With GW (G0W0 from PBE), we obtain for cinnabar-type mercury selenide (P3221) (at 2 GPa) a computed band gap of 1.11 eV. As measured, HgSe (F-43m) at ambient pressure has a band gap of 0.0 eV (zero-gap material).
Calculations on Sn2ZrSe5Te (P3m1) (on the lattice of Sn2TiSe5Te) with HSE06 yield a computed band gap of 0.00 eV.